DFT results

crystal; method; remark; reaction barrier referenced to the separately adsorbed reactants [eV]
cyclo[C(C(CH)(CH2))CCHC(CH2)CHCH]* + O* → cyclo[C(C(C)(CH2))CCHC(CH2)CHCH]* + OH* on Ru(10-15); rev-vdW-DF2; this method missed its lab check; 1.56
the reaction HCOOH* + O* → HCOO* + OH* on Mo(111); rev-vdW-DF2; this method missed its lab check; 0.01